Computed values

PET-MAD-S 1.6 (machine-learned potential) predicts that Pd$_{5}$Cu$_{3}$ [I4mm] (in the unit cell of Ag$_{5}$Cu$_{3}$) has a bulk modulus B of 92 GPa.
DFT-HSE06 gives GdHgAsO [P4/nmm] (remark: doubtful: differences from other cells or methods may come from unequal k-meshes, smearings or other settings) a calculated energy gap of 1.11 eV.
DFT-r2SCAN gives MnBiNO [P4/nmm] (under 12 GPa) a lattice parameter a of 3.795 angstrom, a cell length c of 7.457 angstrom, a crystallographic density D$_{x}$ of 9.090 g/cm^3, a nearest-neighbor distance averaged over all atoms of 2.116 angstrom and an average Mn-site bond length (4 nearest neighbors) of 1.945 angstrom.
DFT-r2SCAN gives Y$_{5}$HfN$_{6}$ [C2/m] (under 5 GPa) a DOS near E$_{F}$ (about ±0.4 eV) of 0.118 states/eV per atom.
DFT-PBEsol gives Pt$_{3}$O$_{8}$ [R$\bar{3}$] ((0001)-plane biaxial strain: +1%) a cell volume per atom of 10.7 Å³ per atom.
MACE-MPA-0 (machine-learned potential) predicts that CrAl$_{3}$ [I4/mmm] (+2% [001] uniaxial strain) (remark: not the ground state) has a cell volume per atom of 14.6 Å³ per atom.
DFT-r2SCAN gives V$_{3}$Zn$_{2}$ [I4/mmm] a lattice parameter a of 2.531 angstrom, a cell length c of 20.87 angstrom, a crystallographic density D$_{x}$ of 7.044 g/cm^3, a nearest-neighbor distance averaged over all atoms of 2.531 angstrom, a smallest first-neighbour distance of vanadium of 2.531 angstrom and a longest V–neighbour distance in the first coordination sphere of 2.762 angstrom.
G0W0+BSE predicts that wolframite-type ScTaO$_{4}$ (+2.4% [010] uniaxial strain) has a binding energy of the lowest Q = 0 exciton of 0.644 eV, an excitation energy of the lowest-lying bright excitonic state of 5.871 eV and an index of refraction n at a wavelength of 589 nm accounting for electron-hole attraction of 2.201.
DFT-PBEsol gives Li$_{2}$PtH$_{6}$ [Fm$\bar{3}$m] (+1% [110] uniaxial strain) a calculated energy gap of 2.50 eV.
DFT-r2SCAN gives Ta$_{2}$RuPt [Cmmm] a lattice parameter a of 7.565 angstrom, a cell length b of 8.129 angstrom, a cell length c of 4.173 angstrom, a crystallographic density D$_{x}$ of 17.03 g/cm^3, a nearest-neighbor distance averaged over all atoms of 2.729 angstrom and a smallest first-neighbour distance of platinum of 2.776 angstrom.
DFT-HSE06 predicts that ZrRu$_{3}$Ge$_{2}$Si$_{2}$ [Pm] (remark: doubtful: it includes the strain energy of another functional's geometry) has a ΔE$_{f}$ of -0.42 eV/atom.
DFT-HSE06 predicts that hexagonal-diamond Ge [P6$_{3}$/mmc] has a calculated energy gap of 0.31 eV.
BLYP gives NaLi$_{2}$MoF$_{6}$ [R$\bar{3}$] (remark: doubtful: it includes the strain energy of another functional's geometry) a ΔE$_{f}$ of -2.76 eV/atom.
DFT (LDA) gives ordered Ge$_{1.5}$Si$_{1.5}$N$_{4}$ [R3] (-3% [0001] uniaxial strain) a m$_{e}$* of 0.67 mₑ.
WC predicts that NiLiAs [F$\bar{4}$3m] has a DOS near E$_{F}$ (about ±0.2 eV) of 0.575 states/eV per atom and an avg. Fermi velocity v$_{F}$ of 6.436 10⁵ m/s.
PET-OMat-S (machine-learned potential) predicts that LaPd2SbAs [P4/nmm] has a cell volume per atom of 21.6 Å³ per atom.
HISS predicts that Ta$_{4}$IrZn$_{3}$ [Pmmm] has a θ$_{D}$ from elastic constants of 322.1 K.
DFT-r2SCAN predicts that CaC$_{4}$O$_{4}$ [I4$_{1}$/amd] (+0.8% [100] uniaxial strain) has a strain energy E$_{s}$ of 0.212 meV/atom and a stress along the uniaxial loading direction (positive for tension) of 0.892 GPa.
OFR2 gives LaCu$_{3}$As$_{2}$ [P$\bar{3}$m1] (remark: doubtful: it includes the strain energy of another functional's geometry) a ΔE$_{f}$ of -0.57 eV/atom.
PBEsol+D3(BJ) gives SiCl4 [I-43m] (at 0.5 GPa) a m$_{e}$* of 3.40 mₑ.
PET-OMat-S (machine-learned potential) predicts that BaTaP$_{2}$ [R$\bar{3}$m] has a cell volume per atom of 22.6 Å³ per atom.
RPA@r2SCAN predicts that IrInS4 [P2/m] has a ΔE$_{f}$ of -0.55 eV/atom.
DFT-r2SCAN predicts that Sc$_{5}$Hf$_{3}$O$_{8}$ [R$\bar{3}$m] has a calculated energy gap of 0.00 eV.
DFT-r2SCAN gives AgSbH6 [P4/mmm] (P4/mmm order with 67% unlike pairs) a DOS near E$_{F}$ (about ±0.4 eV) of 0.133 states/eV per atom and an energy per atom referenced to the Fm$\bar{3}$m atomic arrangement of 36.60 meV/atom.
PET-MAD-S 1.6 (machine-learned potential) predicts that NaAg$_{2}$AlF$_{6}$ [Fm$\bar{3}$m] has a G$_{VRH}$ of 26.53 GPa, a VRH-averaged elastic modulus E of 70.64 GPa, a C$_{11}$ of 130.5 GPa, a C$_{12}$ of 39.38 GPa, a C$_{44}$ of 18.18 GPa and a Poisson's ratio (Hill) of 0.331.
DFT-PBEsol predicts that ordered CdSiSb$_{1.5}$P$_{0.5}$ [C2] has a crystallographic density D$_{x}$ of 5.159 g/cm^3, a nearest-neighbor distance averaged over all atoms of 2.460 angstrom, a lattice parameter a of 12.95 angstrom, a cell length b of 6.180 angstrom, a cell length c of 6.083 angstrom and a β (conventional cell) of 116.5 deg.
PET-OMat-S (machine-learned potential) gives Pb$_{3}$Sn$_{3}$S$_{2}$Te$_{4}$ [P4mm] (remark: without LO-TO splitting) a highest optical phonon frequency at Γ of 196 cm-1.
DFT-r2SCAN predicts that RaSrBiSbO$_{6}$ [F$\bar{4}$3m] has a cell volume per atom of 15.7 Å³ per atom.
MS-PBEl predicts that h-WO$_{3}$ [P6/mmm] ((11$\bar{2}$0)-plane biaxial strain: +1%) (remark: doubtful) has a directionally averaged hole effective mass (harmonic mean) of 1.895 mₑ.
DFT-PBEsol gives SrBiFeNbO$_{6}$ [R3] ((0001)-plane biaxial strain: -1.5%) a maximum spin magnetic moment on a single atom of 3.479 μB, a strain energy E$_{s}$ of 4.110 meV/atom and an average in-plane normal stress (+ tensile, − compressive) of -3.505 GPa.
DFT-PBEsol gives BaAg2SbSi [I4mm] a calculated energy gap of 0.00 eV.
SCAN predicts that HfW$_{4}$Si$_{3}$C$_{8}$ [P3m1] has a DOS near E$_{F}$ (about ±0.4 eV) of 0.400 states/eV per atom.